DFT results

H-terminated Si(110) (apart from the reaction site), band of the symmetric Si-H stretch of SiH3 bonded to Ge (one mode per cell) at the reacting site before the step SiH3* → SiH* + H2(g) (at two bonded surface atoms (Ge-SiH3 and Ge-H)), A_cell = 1.3 nm² | rev-vdW-DF2 | mean length of the stretching bonds 1.498 Å
γ-InSe (space group R3m), interstitial O | hybrid DFT (HSE06) | distance from the O atom to its nearest neighbour, In (charge 0) 2.00 Å
otherwise H-covered diamond(001)-2×1, reaction CH3* → CH2* + H* (decomposition of an adsorbed fragment; the group's H moves to a surface C atom that is bonded to its site) at the two atoms of one dimer (C-CH3 and bare C), lateral cell area of 1.01 nm² | r2SCAN+rVV10 | length of the new H-C bond in the product 1.09 Å
amorphous In-Ga-Zn oxide (In:Ga:Zn = 1:1:2), Ga atom (with a share of the trapped electrons; neighbours O at 1.83, 1.92 and 1.92 Å; nearest metal Zn at 2.57 Å; 4.31 Å from the defect) at interstitial H (charge -1; as a hydroxyl; nearest metals Zn at 2.4 Å, Zn at 2.5 Å, In at 2.7 Å, Zn at 2.8 Å and Zn at 3.3 Å) | HSE06 ΔSCF on r2SCAN geometries (remark: not checked against measurements; a learned potential made the glass; metals trap two of the electrons, and in HSE06 such forms are almost never as stable as charge +1; includes a lasting rearrangement of the glass; without the cell's charged background, about 0.2 eV higher per unit of positive charge) | core-level Ga 2p binding-energy shift (relative to its element's mean in the defect-free film) -0.53 eV
surface reaction COOH_ads → CO_ads + OH_ads on Mo5Si3(110), Si termination | harmonic transition-state theory on RPBE//rev-vdW-DF2 | log10 of the forward rate constant in s⁻¹ (200 °C) 9.2 | log10 of the forward rate constant in s⁻¹ (300 °C) 9.9 | log10 of the forward rate constant in s⁻¹ (400 °C) 10.5 | log10 of the backward rate constant in s⁻¹ (300 °C, per site at unit coverages) -0.3
cubic RuAl (space group Pm-3m), point defect Mo_Ru | RPBE + defect scattering theory (remark: not checked against measurements) | residual resistivity in the dilute limit 6.11 μΩ cm per at.%
cadmium-doped ZrO2, antipolar orthorhombic phase (Pbca), 3.12% of cation sites doped, 1.56% of oxygen sites vacant as compensation, fully relaxed, single Zr31CdO63 SQS | DFT-LDA (remark: not checked against measurements) | energy relative to the polar Pca21 phase -11.2 meV per formula unit
[Ru(H2O)6]²⁺ + SO4²⁻ = [Ru(SO4)(H2O)5] + H2O (aqueous), ligand, in any protonation state: sulfate | ωB97M-V/C-PCM//B3LYP-D4 with no outer waters (remark: the same calculation in ωB97M-V/SMD missed its lab check; a structure keeps a stray imaginary mode) | log10 of the binding constant at 25 °C 17.7
O-covered TiN(111) (1 ML O in the sites the next N layer would occupy), 1/3 of the O carrying H, Mo(CO)6 adsorbed, slab cell with a surface area of 0.93 nm² | r2SCAN+rVV10 | change in the cell's dipole moment on adsorption (positive if its positive end points outward) 0.17 e Å | change in work function on adsorption -0.34 eV | zero-point correction to the adsorption energy 0.02 eV | harmonic entropy of adsorption (250 °C, 1 bar) -171 J/(mol K)
Ru(0001)-(2×2) with 0.25 ML of O in hcp sites, surface Ru atom (bonded to 9 Ru, and to N of the adsorbate; 1.1 Å below the adsorbate-free surface's top heavy atom) beside intact adsorbed NF3, adsorption density 0.99 nm⁻² | r2SCAN on r2SCAN+rVV10 geometries (remark: at best metastable, as a reacted form is lower) | Bader charge of Ru (ground state) 0.07 e | Bader charge of Ru (with the core hole, counting its charge) -0.21 e
β-Si3N4, point defect Sb_N, at the N site with 3 Si neighbors (average distance 1.74 Å), spin moment 0 μB in the 0 charge state and 1 μB in the -1 charge state | DD-r2SCAN (remark: it has rearranged away from the named sites; one charge is never the lowest (negative U)) | transition level above valence band (0/-1) 5.49 eV | transition level below conduction band (0/-1) 1.47 eV
isolated neutral V–Lu atom pair, lowest-energy state found, classical scattering from the repulsive branch, as a function of c.m. collision energy | scalar-relativistic LDA (remark: not checked against measurements) | momentum-transfer cross section (at 100 eV) 3.86 Å² | momentum-transfer cross section (at 300 eV) 2.51 Å² | momentum-transfer cross section (at 1000 eV) 1.45 Å² | momentum-transfer cross section (at 3000 eV) 0.782 Å²